DFT (r2SCAN) gives Ru (Fm-3m, no. 225) (in tension along [100], other stresses relaxed) (remark: past the first instability in r2SCAN) a spacing of the Ru-Ru neighbours stretched most by the load at 7.5% strain in tension of 2.752 Å, a spacing of the Ru-Ru neighbours stretched most by the load at 10% strain in tension of 2.780 Å, a spacing of the Ru-Ru neighbours stretched most by the load at 12.5% strain in tension of 2.810 Å, a spacing of the Ru-Ru neighbours stretched most by the load at 15% strain in tension of 2.841 Å, a spacing of the Ru-Ru neighbours stretched most by the load at 17.5% strain in tension of 2.872 Å and a spacing of the Ru-Ru neighbours stretched most by the load at 20% strain in tension of 2.903 Å.